Am4Cm6O19 (Cm) | r²SCAN | average volume per atom: 13.8 A^3/atom
Sr3LaAl3TaO12 (Cmmm) | r²SCAN | average volume per atom: 11.4 A^3/atom
ScNiZn2 (F-43m) | r²SCAN | average volume per atom: 14.5 A^3/atom
Ca3Pd7Au2 intermetallic (R-3m) | r²SCAN | average volume per atom: 18.8 A^3/atom
Na2CdRh2O6 (C2/m) | r²SCAN | average volume per atom: 12.5 A^3/atom
LiCrH4 (lithium chromium hydride) (I41/amd) | r²SCAN | average volume per atom: 6.8 A^3/atom
Li2VI4 (lithium vanadium iodide) (Cmmm) | r²SCAN+U+rVV10 | average volume per atom: 29.4 A^3/atom
Y2FeCoAl4 (Amm2) | r²SCAN | average volume per atom: 18.1 A^3/atom
BaIrZn2Ge (barium iridium zinc germanide) (P4/mmm) | r²SCAN | average volume per atom: 22.7 A^3/atom
Sc2SnTe (scandium tin telluride) (I41/amd) | r²SCAN+rVV10 | average volume per atom: 25.3 A^3/atom
Ba6Ga2O (barium gallium oxide) (P21/c) | r²SCAN | average volume per atom: 38.6 A^3/atom
CuZnGa3 intermetallic (P-1) | r²SCAN | average volume per atom: 17.5 A^3/atom